Formula	Symmetry	Case	Method	Remark	Lowest plasmon energy for the most conductive or the average polarisation [eV]
Al3 Ga2 Pt3 Si1	Imm2	wavelength: 532, thickness: 10	PBEsol, for the best-conducting or the mean polarisation	-	16.60
Pd3SnPo	P-6m2	-	r2SCAN, for the best-conducting or the mean polarisation	-	12.33
Al2 Sc1	P6_3/mmc	-	r2SCAN, for the best-conducting or the mean polarisation	-	15.17
Nb9 Pd1	R-3m	-	r2SCAN+rVV10, for the best-conducting or the mean polarisation	above a zero of ε1 at 4.13 eV that is too damped to count	11.20
Ca1 S2 Zr1	R-3m	-	r2SCAN, for the best-conducting or the mean polarisation	above a zero of ε1 at 2.90 eV that is too damped to count	12.47
Mg2InB2	P63/mmc	-	r2SCAN, for the best-conducting or the mean polarisation	-	4.93
O3 Ra1 Ta1	Pm-3m	-	r2SCAN, for the best-conducting or the mean polarisation	-	2.21
As1 Sb1	Fm-3m	-	r2SCAN+rVV10, for the best-conducting or the mean polarisation	-	5.62
BaBi4Sb3	Pm-3m	-	r2SCAN, for the best-conducting or the mean polarisation	above a zero of ε1 at 4.74 eV that is too damped to count	13.69
Y2TiAl3	R-3m	-	r2SCAN, for the best-conducting or the mean polarisation	above a zero of ε1 at 0.11 eV that is too damped to count	14.36
H2 Sr3 Tl2	I4/mmm	wavelength: 633, thickness: 10	r2SCAN+rVV10, for the best-conducting or the mean polarisation	-	2.39
In3 Pd1	P4/mmm	-	r2SCAN, for the best-conducting or the mean polarisation	-	11.62
In1 Na1 O1	Cmcm	-	r2SCAN, for the best-conducting or the mean polarisation	-	4.02
Se4 Ti5	I4/m	-	r2SCAN, for the best-conducting or the mean polarisation	-	20.91
B2 N3 Rh2 Th3	I4/mmm	-	r2SCAN, for the best-conducting or the mean polarisation	above a zero of ε1 at 1.36 eV that is too damped to count	15.06
Al2 Hg2 Sr1	I4/mmm	-	r2SCAN, for the best-conducting or the mean polarisation	above a zero of ε1 at 1.32 eV that is too damped to count	10.26